* amorphous SiO₂ surface carrying 4.1 × 10¹⁴ OH/cm², band of the Si-O stretch of OH bonded to Si (the higher in wavenumber of 2 such; one mode per cell) at the reacting site after the step O-H* + O-Hf(OH)3* → (O)2Hf(OH)2* + H2O (earlier: HfCl4 binds at O-H and loses Cl as HCl, then H2O replaces the grafted group's Cl with OH, releasing HCl (three times)), lateral cell size 1.5 nm²: rev-vdW-DF2 (remark: one small patch, and a learned potential made the glass; the product may have lower forms) bond length averaged over the stretching bonds 1.602 Å